[DFT-PBEsol] BaPbO3 [#221], on the lattice of BaMoO3: mean distance to the nearest neighbour = 2.173 Å, mean distance from the Pb site to its 6 nearest neighbours = 2.007 Å
[DFT-PBE] ZnSiO3 [#44], -2% uniaxial strain along [010]: electron effective mass = 0.32 m_e